Computed values

Task: estimate the PBEsol on HSE06 geometries result for a fluorine-for-carbon substitution adjacent to a vanadium-for-silicon substitution in 4H-silicon carbide [P6₃mc, No. 186] (4H polytype, charge +1, spin 3/2, on the hexagonal site of C and the quasi-cubic site of Si, about C1 symmetry, nucleus: Si with 4 C at 1.85 to 1.89 Å, 3.16 Å from the atom with the most spin) (remark: this charge is never the stable one; a state with opposed spins is lower; the ground state is unsure; the isotropic part lacks core polarization).
Answer: isotropic ²⁹Si hyperfine coupling a -13.2 MHz and axial ²⁹Si hyperfine coupling b (A∥ = a + 2b) -0.74 MHz